[rev-vdW-DF2] Ir(acac)(CO)2* → Ir(CH3C(O)CC(CH3)O)(CO)2* + H* on Ir(111) with 7.4 preadsorbed O atoms per nm², 1.61 nm² cell, acac: acetylacetonate (remark: this method missed its lab check on clean surfaces' barriers; the barrier may be far too high, as the path may not begin at the reactant's lowest pose): activation energy from the adsorbed reactant = 1.61 eV
[HSE06] m-hafnium oxide, nearest-neighbor Lu_Hf–Y_Hf pair, most favourable atomic arrangement for each defect charge (remark: not checked against measurements): lowest principal value of the force dipole tensor at defect charge q = 0 (positive when it dilates the crystal) = 7.4 eV, intermediate eigenvalue of the elastic dipole tensor in charge state 0 (positive for lattice expansion) = 17.3 eV, largest principal value of the elastic dipole tensor in charge state 0 (positive for lattice expansion) = 23.6 eV
[r2SCAN with half a core hole] amorphous Ga-Zn oxide (Ga:Zn = 5:1), O atom (of a hydroxyl; neighbours Ga at 1.87 Å (which has 5 O), Ga at 1.94 Å (5 O); H at 0.994 Å; 0.99 Å from the defect) at interstitial H (charge +1; as a hydroxyl; nearest metals Ga at 2.4 Å, Ga at 2.4 Å, Ga at 2.6 Å, Zn at 2.7 Å and Zn at 3.1 Å), 1 eV broadening, energy scale calibrated to ZnO's measured peak (remark: such values missed their lab check; a learned potential made the glass): onset energy of the oxygen K-edge NEXAFS spectrum at the 0.25 Mb level = 534.50 eV, center of mass of the O K-edge XAS spectrum between 528 and 548 eV = 540.95 eV, energy of the 1st of 2 peaks in the oxygen K-edge X-ray absorption spectrum = 536.4 eV, hν at the 2nd of 2 O K-edge absorption maxima = 541.1 eV
[r2SCAN+rVV10] low-cristobalite SiO2(101) (single-silanol coverage: 4.9 nm⁻²), band of the C-C stretch of CH2 bonded to C and N (2 modes per cell) at the reacting site after the step O-H* + SiMe3(NC4H8) → O-SiMe2(NC4H8)* + CH4, 1.6 nm² surface cell (remark: the product may have lower forms): average length of the stretching bonds = 1.534 angstrom, bond-parallel Cartesian force constant k_∥ between the two bonded atoms = 16.2 eV/Å², portion of the band attributable to the stated motion = 20 %
[r2SCAN+rVV10 on rescaled rev-vdW-DF2 geometries] one Zr_N substitutional defect in the outermost atomic plane of the ε-TaN(10-11) surface with N termination, Zr displaced from the lattice site after relaxation (remark: the same calculation in rev-vdW-DF2 missed its lab check on pure metals): substitution energy of Zr for N, Zr from solid Zr, N returned to gaseous NH3 minus 3/2 H2 = 2.68 eV
[optB86b-vdW on r2SCAN geometries] TiSi (titanium monosilicide) (Pnma), Fe diffusion via vacancies, on the Ti site, paired with a V_Ti, axes b < c < a (remark: not checked against measurements): solute–vacancy binding enthalpy at 0 K (positive when the pair is bound) = 0.34 eV
[r2SCAN+rVV10//rev-vdW-DF2] MoF3(ads) → MoF2(ads) + F(ads) on hexagonal MoSi2(10-11) (Si termination) (remark: the same calculation in rev-vdW-DF2 missed its lab check; the surface itself rearranges; a bond is so stretched that an adsorbate may be little more than its pieces; the saddle has no imaginary mode on a rigid slab; the path may not begin at the reactant's pose): activation energy from the adsorbed reactant = 0.24 eV
[PBEsol ΔSCF on r2SCAN+rVV10 geometries] clean Mo(110), C atom (bonded to 3 H and C; one of 4 alike) of intact adsorbed SiH2(NEt2)2, areal coverage of 0.65 per square nanometer (remark: not checked against measurements; at best metastable, as a reacted form is lower): core-level C 1s binding-energy shift (relative to C bonded to 3 H and C in gaseous SiH2(NEt2)2, after adding the adsorbate-free surface's work function) = -0.79 eV